Simulation summary

Q: What does HSE06 ΔSCF on r²SCAN+rVV10 geometries give for a surface In atom (bonded to 4 O, and to F of the adsorbate; 1.2 Å below the adsorbate-free surface's top heavy atom) beside intact adsorbed SiF4 on clean a-InGaZnO₄ slab (surface concentration Γ = 0.86 nm⁻²) (remark: its lab check passed, but had no case like this; one small patch, and a learned potential made the glass; its calibration, in a metal, may not carry over)?
A: The In 3d5/2 BE (vs. E_vac of the adsorbate-free surface, one-point calibration to experiment) is 451.01 eV.

Task: estimate the r²SCAN+rVV10 result for the reaction O-MoCl3(OH)* + H2O → O-MoCl2(OH)2* + HCl (co-reactant's ligand exchange; following O-H* + MoCl5 → O-MoCl4* + HCl and then O-MoCl4* + H2O → O-MoCl3(OH)* + HCl; the grafted Mo is bonded to one O of the surface) on OH-terminated α-cristobalite SiO₂(101), 4.9 single SiOH/nm² (1.63 nm² surface cell).
Answer: product-state bond length of the newly formed Mo–O bond 1.90 angstrom and product-state bond length of the newly formed H–O bond 0.97 angstrom